DFT results

formula & space group & system & functional & remark & result \\
\hline
(010) intermetallic NiCu$_{2}$Sn$_{4}$ surface & No. 12 & 4.1 Å thick & r2SCAN & - & density of states within about 0.2 eV of the Fermi energy 0.531 states/eV per atom \\
palladium zirconium arsenide PdZrAs$_{2}$ & No. 129 & (100) surface, 13.5 Å thick & PBEsol & - & density of states within about 0.2 eV of the Fermi energy 0.619 states/eV per atom \\
(100) intermetallic Ir$_{5}$Pt surface & No. 65 & 7.7 Å thick & MS-B86bl & doubtful & density of states within about 0.2 eV of the Fermi energy 1.362 states/eV per atom \\
intermetallic Ca$_{2}$PtAu & No. 123 & - & LDA & doubtful & density of states within about 0.2 eV of the Fermi energy 0.414 states/eV per atom \\
zirconium tungsten vanadium carbide Zr$_{2}$WVC$_{4}$ & - & (11$\bar{2}$0)-oriented film, approximately 8 Å thick, with Nb on the outermost Zr sites & HSE12s & doubtful: the cells may differ in a second way, such as a distortion that only some of them made, so their differences needn't come from the stated change & density of states within about 0.2 eV of the Fermi energy 0.342 states/eV per atom \\
intermetallic Mg$_{4}$IrRh$_{3}$ & No. 166 & - & PBEsol & - & density of states within about 0.2 eV of the Fermi energy 0.773 states/eV per atom; Voigt–Reuss–Hill shear modulus 63.85 GPa; E$_{Hill}$ 165.4 GPa; single-crystal elastic constant C11 236.0 GPa; single-crystal elastic constant C12 92.60 GPa; single-crystal elastic constant C13 75.29 GPa \\
intermetallic Fe$_{4}$CoAl & - & (110)-oriented film, slab thickness of about 8 Å & HSE06 & doubtful: the cells may be in different spin or electronic states, so their differences needn't come from the stated change & density of states within about 0.2 eV of the Fermi energy 0.333 states/eV per atom; spin polarisation near the Fermi level -28.75 % \\
calcium yttrium selenide CaY$_{5}$Se$_{6}$ & No. 12 & (010) surface, 12.1 Å thick & r2SCAN & - & density of states within about 0.2 eV of the Fermi energy 0.489 states/eV per atom \\
CaYPt2 & P4/mmm & (110) surface, 9.8 Å film & MS-PBEl & - & density of states within about 0.2 eV of the Fermi energy 0.507 states/eV per atom \\
(101) intermetallic Sr$_{5}$AgZn$_{4}$ surface & No. 123 & 11.2 Å thick & r2SCAN & - & density of states within about 0.2 eV of the Fermi energy 0.713 states/eV per atom \\
C$_{2}$HfNTi$_{2}$ & No. 107 & - & HSE03+SOC & - & density of states within about 0.2 eV of the Fermi energy 0.206 states/eV per atom \\
(001) intermetallic Cu$_{2}$In surface & No. 63 & 4.3 Å thick & r2SCAN & doubtful & density of states within about 0.2 eV of the Fermi energy 0.458 states/eV per atom \\
Fe4CoAl2 & R-3m & (0001) surface, 17.3 Å film & LDA & - & density of states within about 0.2 eV of the Fermi energy 0.804 states/eV per atom; spin polarisation near the Fermi level 23.11 %; maximum site-projected spin moment 2.447 Bohr magnetons \\
(10$\bar{1}$0) intermetallic SrPtZn surface & No. 189 & 18.8 Å thick & LDA & - & density of states within about 0.2 eV of the Fermi energy 0.292 states/eV per atom \\
intermetallic Mg$_{5}$PdAg$_{4}$ & - & (101)-oriented film, thickness ≈ 13 Å, indexed as {510} in the underlying cubic cell, Cu substituted for the outermost Ag & HSE06 & - & density of states within about 0.2 eV of the Fermi energy 0.277 states/eV per atom \\
intermetallic Mg$_{4}$ZnGa & - & (110)-oriented film, approximately 12 Å thick, with In on the outermost Ga sites & r2SCAN & doubtful & density of states within about 0.2 eV of the Fermi energy 0.395 states/eV per atom \\
Zr4GeC2As & - & (11-20) film, about 8 Å thick, with Ti for the outermost Zr & HSE06 & - & density of states within about 0.2 eV of the Fermi energy 0.242 states/eV per atom; spin polarisation near the Fermi level 13.35 %; maximum site-projected spin moment 0.366 Bohr magnetons \\
(010) intermetallic Ag$_{3}$Al$_{5}$ surface & No. 8 & 5.8 Å thick & r2SCAN & - & density of states within about 0.2 eV of the Fermi energy 0.332 states/eV per atom \\
(110) intermetallic RhPt$_{5}$Pd$_{4}$ surface & No. 123 & 7.8 Å thick & mBEEF & - & density of states within about 0.2 eV of the Fermi energy 1.620 states/eV per atom \\
(010) intermetallic Mg$_{2}$Au$_{3}$Cu surface & No. 65 & 6.7 Å thick & WC & - & density of states within about 0.2 eV of the Fermi energy 0.364 states/eV per atom \\
intermetallic FeRh$_{2}$Al$_{8}$ & - & (001)-oriented film, ca. 11 Å thick, in the ordered crystal's own setting, outermost Al sites occupied by In & r2SCAN & - & density of states within about 0.2 eV of the Fermi energy 0.239 states/eV per atom \\
tin telluride Sn$_{2}$Te$_{3}$ & No. 166 & 2D sheet, 2 monolayers & HSE06 & doubtful & density of states within about 0.2 eV of the Fermi energy 0.440 states/eV per atom \\
SrMg5In2 & Immm & (010) surface, 13.0 Å film & HSE06 & - & density of states within about 0.2 eV of the Fermi energy 0.417 states/eV per atom \\
ScSe & P-6m2 & - & rev-vdW-DF2 & - & density of states within about 0.2 eV of the Fermi energy 1.433 states/eV per atom; mean Fermi velocity ⟨v$_{F}$⟩ 2.181 10⁵ m/s \\
zirconium cobalt sulfide Zr$_{2}$CoS$_{4}$ & No. 8 & (010) surface, 7.2 Å thick & PBEsol & - & density of states within about 0.2 eV of the Fermi energy 0.348 states/eV per atom; spin polarisation near the Fermi level -94.16 %; maximum site-projected spin moment 1.579 Bohr magnetons \\
TaRuCo & P63/mmc & (10-10) surface, 3.6 Å film & PBEsol & - & density of states within about 0.2 eV of the Fermi energy 1.220 states/eV per atom \\
intermetallic Ca$_{2}$Mg$_{2}$Cu & - & (11$\bar{2}$0)-oriented film, ca. 8 Å thick, in the ordered crystal's own setting, outermost Ca sites occupied by Sr & PBEsol & - & density of states within about 0.2 eV of the Fermi energy 0.860 states/eV per atom \\
(001) intermetallic YbNiGa surface & No. 62 & 7.3 Å thick & PBEsol & doubtful & density of states within about 0.2 eV of the Fermi energy 1.770 states/eV per atom \\
(001) α-FeSi$_{2}$ surface & - & 10.2 Å thick & r2SCAN & - & density of states within about 0.2 eV of the Fermi energy 0.452 states/eV per atom \\
(100) intermetallic BaAu$_{2}$GaAl surface & No. 129 & 6.9 Å thick & r2SCAN & doubtful & density of states within about 0.2 eV of the Fermi energy 0.565 states/eV per atom \\
(110) intermetallic Mo$_{2}$RuCu surface & No. 99 & 6.7 Å thick & LDA & - & density of states within about 0.2 eV of the Fermi energy 1.157 states/eV per atom \\
zirconium nitride Zr$_{3}$N$_{2}$ & No. 167 & - & PBEsol & - & density of states within about 0.2 eV of the Fermi energy 0.430 states/eV per atom \\